First-principles data

Crystal, Space group, Method, Result
MgNi4Ga3, R-3m, SevenNet-l3i5 (machine-learned potential), isotropic shear modulus μ (Hill approximation) 18.16 GPa; E_Hill 52.18 GPa; C11 191.1 GPa; C12 121.6 GPa; C13 101.1 GPa; C33 204.7 GPa
Cu4TiGeSe6, "Cm, #8", SevenNet-0 (machine-learned potential), isotropic shear modulus μ (Hill approximation) 12.70 GPa; E_Hill 35.41 GPa; max. Γ phonon freq. (computed cell) 328.2 cm^-1; ν_VRH 0.394; isotropic aggregate V_P 3.713 km/s; S-wave velocity of the polycrystalline material 1.552 km/s